Calculated properties

Task: estimate the r²SCAN+rVV10 result for the reaction Ru(cymene)(chd) → Ru(cymene)* + chd* (Ru(cymene)(chd) = (1,3-cyclohexadiene)(p-cymene)ruthenium) at a full inhibitor layer of bis(dimethylamino)dimethylsilane (bound by SiMe2(NMe2)2 → SiC4H12N* + C2H6N*; 1.1 per nm²), less one molecule per cell, on clean TiN(100) (surface cell area 1.78 nm²).
Answer: shortest of the 4 reacting Ru–C distances at the transition state 3.16 Å, TS Ru–C distance (reacting, longest of 4) 4.55 Å, TS bond length of the reacting Ru–N pair 1.95 Å and TS bond length of the reacting C–Ti pair 3.20 Å

Q: What does r²SCAN+rVV10 give for the reaction Ru(tmm)(CO)3 → Ru(tmm)(CO)2* + CO* (Ru(tmm)(CO)3 = tricarbonyl(trimethylenemethane)ruthenium) at a full inhibitor layer of (dimethylamino)dimethyl(octyl)silane (bound by SiMe2(nOct)(NMe2) → SiC12H28N* + ½ H2; 1.3 per nm²), less one molecule per cell, on bare Cu(111) (1.48 nm² cell)?
A: The TS bond length of the reacting Ru–C pair is 2.69 Å and the TS bond length of the reacting C–Cu pair is 1.89 Å.

Task: estimate the r²SCAN+rVV10 result for the reaction Ru(acac)2(CO)2 → Ru(acac)2(CO)* + CO* (Ru(acac)2(CO)2 = bis(acetylacetonato)dicarbonylruthenium) at a full inhibitor layer of acetylacetone (enol) (bound by Hacac → C5H7O2* + ½ H2; 2.5 per nm²), less one molecule per cell, on bare ruthenium(0001) (surface cell area 1.57 nm²).
Answer: TS Ru···C distance, shorter reacting contact 1.96 Å, max of the two reacting Ru-C distances at the TS 2.69 Å and transition-state Ru–Ru distance between the reacting atoms 2.96 Å